- barium scandium copper selenide BaScCuSe3 (space group P21/m, no. 11): PET-MAD-S 1.6 (machine-learned potential) V/N 25 Å³ per atom
- Ba1 Mg2 N1 O8 P1 (space group P3, no. 143): r2SCAN V/N 14 Å³ per atom